Simulation summary

A free-standing 1.83 nm thick (100) film of TaP in I41md (11 atomic layers) was studied in r2SCAN (remark: this method missed its lab check on elements' work functions; magnetic here, unlike the bulk, perhaps spuriously), where its WF equals 4.79 eV.
The Cr_Zn defect in zincite (zinc oxide) (charge +1, spin 3/2, about Cs symmetry, nucleus: Zn with 4 O at 1.95 to 1.99 Å, 3.32 Å from the atom with the most spin, mean of 2 alike) was studied in HSE06 (remark: the isotropic part lacks core polarization), where its principal component of A(⁶⁷Zn) with the smallest absolute value equals 2.66 MHz, its ⁶⁷Zn HFC tensor eigenvalue of intermediate magnitude equals 2.96 MHz and its largest-magnitude principal value of the ⁶⁷Zn hyperfine tensor equals 3.48 MHz.